Calculated properties

compound	case	theory	remark	⁷¹Ga NMR quadrupolar coupling parameter C_Q [MHz]
a-InGaZnO4 (low density, 5.24 g/cc)	Ga atom (bonded to 4 O; 3.08 Å from the defect) at an O vacancy holding one H (charge +1; as H on metal; the missing O was bonded to 1 In and 2 Zn; nearest metals Zn at 1.8 Å, In at 2.2 Å, Zn at 2.9 Å, Ga at 3.1 Å and Ga at 3.2 Å)	HSE06 on r²SCAN geometries	such values missed their lab check; a learned potential made the glass	13.7